First-principles data

Task: estimate the HSE06 ΔSCF on r2SCAN+rVV10 geometries result for a surface Ga atom (bonded to 3 N, and to F of the adsorbate; 0.1 Å below the adsorbate-free surface's top heavy atom; one of 2 alike) beside the adsorbed product of the step WF6 → WF5* + F* on pristine GaN (10-10) facet (areal coverage of 1.01 per square nanometer) (remark: its lab check passed, but had no case like this; the product may have lower forms).
Answer: XPS chemical shift of Ga 2p3/2 from the substrate component 0.56 eV

Task: estimate the HSE06 result for the Oᵢ–Fᵢ complex in zinc-blende Si₀.₅Ge₀.₅ (an ordered alloy, charge 0, spin 1/2, about Cs symmetry, nucleus: Ge with 3 Si at 2.38 to 2.40 Å and 1 O at 2.61 Å, with the most spin) (remark: this charge is never the stable one; sensitive to the k-mesh).
Answer: integrated spin magnetization in the atom's Voronoi volume 0.376 electrons, PAW-sphere s spin population of the atom 0.025 electrons, integrated p spin density inside the atomic PAW sphere 0.194 electrons and atomic d spin population ρd (PAW sphere) 0.002 electrons

Q: What does PBEsol ΔSCF on r2SCAN+rVV10 geometries give for a B atom (bonded to 4 H and B; 1.8 Å above the adsorbate-free surface's top heavy atom) of intact adsorbed B2H6 on monoclinic HfO₂(001) after fluorination, with 7.6 F atoms/nm² in bridge sites (areal coverage of 0.95 per square nanometer) (remark: not checked against measurements; one of several forms of this termination; the surface is metastable, as it has a lower form; at best metastable, as a reacted form is lower)?
A: The B 1s CLS vs. the B site with 4 H and one B as bonded neighbors in gas-phase B₂H₆ is -0.47 eV.

Task: estimate the HSE06 + one-dimensional multiphonon theory result for the Ti_{Si}–Be_{Si} complex in 4H-silicon carbide (on a hexagonal Si lattice site and a quasi-cubic Si lattice site, respectively, total spin moment 2 μB in the 0 charge state and 1 μB in the -1 charge state) (remark: the spin is unsure; the carrier changes its orbital on the way; from an extrapolated curve; near or past the s-wave limit, so it only shows fast capture; such values missed their lab check badly, and real capture can be far faster).
Answer: direct NMP hole capture cross section, 300 K, charge state -1 5.8e-13 cm², direct NMP hole capture cross section, 150 K, charge state -1 1.2e-12 cm², direct NMP hole capture cross section, 450 K, charge state -1 3.8e-13 cm², hole capture coefficient Cp at room temperature by direct multiphonon capture, initial charge state -1 5.3e-06 cm³/s and Ea(σp) near 300 K, q = -1 before capture -0.03 eV

Task: estimate the PBEsol on r2SCAN geometries result for Rh impurity in Ta₄N₅ (No. 87) (rich limits from the elemental reference phases or the onset of spontaneous vacancy formation, neglecting secondary compound phases) (remark: not checked against measurements).
Answer: Q_int (equilibrium, Ta-rich, from the most stable site) 6.48 eV and Q_int (equilibrium, N-rich, from the most stable site) 5.48 eV

Task: estimate the transition-state theory on RPBE with r2SCAN+rVV10's prefactor result for Co on Cu(111)-supported pseudomorphic bilayer Rh (one adatom) (remark: not checked against measurements; probably depends on the cell's size; the added element's arrangement is assumed; only a scale, as the barrier is under 3 kT).
Answer: Γ_hop per path in the second easiest direction at 400 °C 2.3e+11 s⁻¹

Q: What does r2SCAN+rVV10 give for the etch step (*O)SiF3 + HF(g) + HF(g) → *OH + HF(g) + SiF4(g) (HF breaking the last Si-O back bond, with a second HF as the proton's relay; once the site has reacted with 2 HF; the site also has a dative bond to *NH2) on amorphous Si2N2O with 1.7 NH2, 3.4 OH and 3.4 NH per nm² (at the Si that starts bonded to F at 1.64, F at 1.64, F at 1.67, N at 1.75 and O at 1.77 Å, whose 1.77 Å bond breaks, 1.18 nm² cell) (remark: its edge-sharing tetrahedra may be unusually reactive; one patch of a glass that a learned potential made; one site of one small amorphous model; the reference surface relaxed to a lower form; the surface is metastable, as it has a lower form)?
A: The zero-point correction ΔE_ZPE to the energy of reaction from isolated reactants to isolated products is 0.03 eV.

Task: estimate the HSE06-D3(BJ)//r2SCAN+rVV10 result for the reaction N-H* + Ti(OMe)4 → N-Ti(OMe)3* + MeOH (first ligand exchange) on β-Si₃N₄(0001) terminated with 6.0 NH₂ and 6.0 NH groups per nm² (computational cell spanning 1.50 nm^2).
Answer: calculated electronic gap of the thin slab model with its surface states prior to the reaction step 4.14 eV, top of the slab's occupied states referenced to vacuum before the step -4.87 eV, vacuum-referenced LUMO level of the slab prior to the reaction -0.73 eV, calculated energy gap of the thin slab including surface states at the reaction's saddle point 3.57 eV, calculated thin-slab band gap including surface states after the reaction and removal of any gaseous product 3.75 eV and post-reaction HOMO level of the slab relative to E_vac (any gaseous by-product removed) -4.91 eV

Task: estimate the PBE0-D3(BJ)/SMD//B3LYP-D4 result for H₃PO₄-mediated Si–N bond cleavage in the SiF₃-NHSiH₃ cluster model of SiN_x in water (2 additional explicit water molecules, 1 M etchant, associative pathway, not the lowest path found) (remark: this method missed its lab check; ωB97M-V's Si-N barriers are far below those from measured etch rates).
Answer: maximum Gibbs energy rise from the reactants or any minimum to a later transition state at 25 °C 46.0 kJ mol⁻¹

Q: What does r2SCAN+rVV10 give for the reaction O-Si(SiCl3)Cl2* + iPrOH → O-Si(SiCl3)Cl(OiPr)* + HCl (co-reactant's ligand exchange; following O-H* + Si2Cl6 → O-Si(SiCl3)Cl2* + HCl; the grafted Si is bonded to one O of the surface; SiCl3 = trichlorosilyl) on (101) surface of α-cristobalite SiO₂ with 4.9 Q³ silanols per nm² (computational cell spanning 1.63 nm^2) (remark: this method missed its lab check on barriers; a higher saddle may lie on the way)?
A: The barrier height ΔE‡ referenced to the adsorbed reactant state is 0.57 eV, the relative energy of the TS (separated reactants = 0) is -0.34 eV and the Ea,rev (from adsorbed products) is 0.52 eV.

Task: estimate the r²SCAN result for an O vacancy near the interface of Hf₀.₅Zr₀.₅O₂ on SiO₂ on Si(001) (interface 2 (first one between SiO₂ and Hf₀.₅Zr₀.₅O₂), 0.9 Å into a-SiO₂, site with bonds to 1 Si and 1 Zr) (remark: one site in one model; one charge is only metastable; the same calculation in HSE06 missed its lab check).
Answer: +1/0 CTL with respect to the VBM of Si -0.21 eV

Task: estimate the optB88-vdW//rev-vdW-DF2 result for the reaction Ni(iPr-dad)2* → Ni(iPr-dad)* + iPr-dad* on Al-terminated NiAl(100) (iPr-dad: 1,4-diisopropyl-1,4-diazabutadiene) (remark: this method puts whole depositions too far uphill).
Answer: ΔrE for separately adsorbed species -4.62 eV